First-principles data

Q: What does r2SCAN+rVV10 give for Cs$_3$AgZnGaSb$_3$ (No. 174)?
A: The volume per atom is 36.3 Å3/atom.

Q: What does DFT-r2SCAN give for MnNi$_2$Ge$_3$ (No. 62)?
A: The volume per atom is 14.0 Å3/atom.